DFT results

crystal, system, method, closest Ta-Cu separation at the solute atom [Å], Bader charge of the Ta solute [e], Voronoi volume of the Ta solute [Å3]
tantalum at the Σ7 (321)[-111] symmetric tilt grain boundary in fcc copper, "most stable site, one solute atom per 0.96 nm²", DFT-r2SCAN, 2.55, 1.25, 14.0